DFT results

| crystal | space group | case | theory | remark | result |
|---|---|---|---|---|---|
| PbCdSnS3 | P3m1 | - | DFT (PBEsol) | doubtful | conduction-band effective mass 0.26 m_0 |
| Cs2TlCl5 | I4mm | (100) surface, 15.4 Å film | SOGGA | - | conduction band minimum below the vacuum level 4.60 eV |